Calculated properties

La2YLuO6 [P21/c] by GGA-PBE => E_f -3.54 eV per atom
Cu4In3AlO8 [P2/m], -0.5% uniaxial strain along [001] by r²SCAN => mean atomic volume 12.7 Å^3/atom
Ti2NbN3 [P-3m1], +2.4% biaxial strain in the (0001) plane by PET-OMat-S (machine-learned potential) => strain-induced change in total energy 12.16 meV per atom, average of the two in-plane principal stresses (tension taken as positive) 8.045 GPa
TaCrAlC [P-3m1], 10 GPa by r²SCAN => length of lattice vector a 2.937 Å, c-axis length 12.99 Å, mass per unit volume 9.306 g/cc, mean nearest-neighbour (NN) spacing 2.188 Å, distance from tantalum to the closest atom in its first coordination shell 2.136 Å, first-shell Ta bond distance (max.) 2.136 Å
IrCoAl2 [P4/mmm], +1.6% uniaxial strain along [100] by GGA-PBEsol => c-axis length 5.766 Å, mass per unit volume 10.18 g/cc, mean nearest-neighbour (NN) spacing 2.505 Å, distance from aluminum to the closest atom in its first coordination shell 2.480 Å, first-shell Al bond distance (max.) 3.059 Å, mean transverse strain ε_trans -0.451 %
BeBrCl [Pbam], -3% axial strain in the [001] direction by PBE+D3(BJ) => hole effective mass (harmonic mean over directions) 2.366 m_0, strain-induced change in total energy 3.879 meV per atom, uniaxial stress (+ tensile, − compressive) -1.601 GPa
LaTaO4 (lanthanum tantalate) [P2/c] by GGA-PBE => calculated band-gap energy 3.89 eV
Ta5TiC3Si3 [Cm], (001) plane strained biaxially by -2.25% by GGA-PBEsol => DOS within ~0.4 eV of EF 0.406 states/eV per atom, strain-induced change in total energy 13.60 meV per atom, average of the two in-plane principal stresses (tension taken as positive) -7.340 GPa
MgAu2Al [P63/mmc], -3% uniaxial strain along [0001], other dimensions held by MACE-MPA-0 (machine-learned potential) => strain-induced change in total energy 7.827 meV per atom, uniaxial stress (+ tensile, − compressive) -4.903 GPa
NbZrCrN3 [I4mm] by GGA-PBE (remark: not the ground state) => calculated band-gap energy 0.00 eV
zincblende aluminum antimonide, -1% axial strain in the [111] direction by HSE (remark: doubtful: the k-points may have missed a band edge, or a crossing of bands) => calculated band-gap energy 1.67 eV; vs measured: unstrained AlSb (zincblende, F-43m): band gap = 1.62 eV
TlInP2 [R3m] by PBE+D4 => lowest Γ-point phonon frequency excluding acoustic modes (imaginary reported as negative) 40.67 1/cm
KCrO2 [C2/m], -1% biaxial strain in the (100) plane by GGA-PBEsol => magnetic moment per atom 0.00 μB/atom
ordered Sc0.75Al0.25N [Cmmm], +2% axial strain in the [001] direction by GGA-PBE => mean atomic volume 11.0 Å^3/atom
hexagonal close-packed magnesium, +0.75% axial strain in the [11-20] direction by GGA-PBEsol => DOS within ~0.2 eV of EF 0.425 states/eV per atom, strain-induced change in total energy -0.213 meV per atom, uniaxial stress (+ tensile, − compressive) -0.173 GPa
SnSiGe2 [Pmm2] by PET-OMat-S (machine-learned potential) => E_f 0.33 eV per atom
AgYS2 [R-3m], lattice parameters set to KYS2 values by GLLB-SC => hole effective mass (harmonic mean over directions) 0.613 m_0
Bi2Te3 (bismuth telluride), atomically thin sheet, in-plane strain: -1%, biaxial by GGA-PBE => VBM depth below vacuum 5.39 eV
Mn3AuZn2 [Cmmm], +1.6% axial strain along [001] at fixed cross-section by WC => DOS within ~0.2 eV of EF 0.854 states/eV per atom, spin polarisation in the vicinity of the Fermi level -59.00 %, highest spin magnetic moment among all atomic sites 3.288 Bohr magnetons
Li2Co3SbO8 [R-3m] by PBE+U => length of lattice vector a 5.776 Å, c-axis length 14.54 Å
ordered In0.5Al0.5BN2 [Pm], (010) plane strained biaxially by +3% by HSE06@PBE => calculated band-gap energy 1.43 eV
ScAg2 [I4/mmm] by LAK (remark: doubtful: it includes the strain energy of another functional's geometry) => E_f -0.09 eV per atom
ordered In0.2Ga0.4Al0.4P [Imm2] by DFT-LDA => hole effective mass (harmonic mean over directions) 0.388 m_0
ordered Ge0.3Si0.7 [R3m], (0001) plane strained biaxially by +3% by Tersoff (force field) => mean atomic volume 21.7 Å^3/atom
ordered In0.4Ga0.4Al0.2N [C2221] by GGA-PBEsol (remark: doubtful: it includes the strain energy of another functional's geometry) => configurational energy (Imm2 ordering taken as zero) 0.014 meV per atom
ordered GaSb0.5As0.5 [Pmm2], (001) plane strained biaxially by +1% by MACE-MPA-0 (machine-learned potential) => mean atomic volume 26.9 Å^3/atom
calcite CaCO3 [R-3c] by DFT-LDA => electron effective mass 1.79 m_0
monoclinic hafnium oxide by GGA-PBEsol => calculated band-gap energy 3.96 eV; vs measured: band gap = 6.0 eV (monoclinic, approximate)
BaMnSO2 [P4/mmm] by r²SCAN => magnetic moment per atom 0.00 μB/atom
GaAl2Sb3 [Imm2], +2.25% axial strain in the [010] direction by GGA-PBEsol (remark: doubtful) => low-frequency dielectric constant 15.7
KMgScN2 [P-4m2], +2.4% axial strain along [001] at fixed cross-section by PBE+rVV10L => calculated band-gap energy 1.35 eV
ordered Tl3Si0.5Ge0.5F7 [Cmmm], (100) plane strained biaxially by +2.4% by GGA-PBEsol => calculated direct gap Eg,dir 3.342 eV